Calculated properties

Formula  Symmetry  System  Method  Remark  Result
GaNb$_{5}$Sn$_{2}$(100) slab  No. 15  10.6 Å slab  BEEF-vdW  doubtful: it includes the strain energy of another functional's geometry  E$_{surf}$ 1.96 J m⁻²
Ba$_{2}$IrO$_{4}$  No. 139  -  GGA-PBEsol  -  density of states within about 0.2 eV of the Fermi energy 0.518 states/eV per atom